Computed values

With ωB97M-V//ωB97X-D3(BJ), we obtain for the gas-phase dissociation ZrCl2(OtBu)⁻ → ZrCl2⁻ + OtBu (remark: not checked against measurements) an E$_{diss}$ at 0 K of 4.79 eV.
With ωB97M-V//ωB97X-D3(BJ), we obtain for the gas-phase dissociation Zr(NHMe)(OMe)3⁻ → Zr(OMe)3⁻ + NHMe (remark: not checked against measurements; the ion is at best metastable) an E$_{diss}$ at 0 K of 3.13 eV.